DFT results

With HSE06, we obtain for Gd3PtP3 (gadolinium platinum phosphide) in P6_3/mmc, No. 194 a theoretical band gap Eg of 0.00 eV. Calculations on AgAuSb2Te4 in C2/c, No. 15 with r²SCAN yield an E_form of -0.11 eV atom⁻¹. With r²SCAN, we obtain for the (013) surface of Rh2Si in Pnma a surface energy γ of 2.10 J/m2. Calculations on Ti3Pt3GaGeSi in Cm, No. 8 with r²SCAN yield an E_form of -0.94 eV atom⁻¹.